Crystal	Functional	Remark	Thermodynamic energy threshold E_thr at 0 K [eV]
gas-phase ion-pair dissociation e⁻ + SiFI3 → SiFI2⁺ + I⁻ + e⁻	r²SCAN-D4//ωB97X-D3(BJ)	not checked against measurements	7.53
gas-phase dissociative electron attachment e⁻ + V(NEtMe)4 → V(NEtMe)3⁻ + NEtMe	B2GP-PLYP-D3(BJ)//ωB97X-D3(BJ)	not checked against measurements	2.72
the gas-phase dissociative electron attachment e⁻ + InH2(OMe) → InH(OMe) + H⁻	B2GP-PLYP-D3(BJ)//ωB97X-D3(BJ)	not checked against measurements	2.34
gas-phase dissociative ionization e⁻ + AlH(SiMe3) → Al(SiMe3) + H⁺ + 2 e⁻	CCSD(T)//ωB97X-D3(BJ)	not checked against measurements	15.88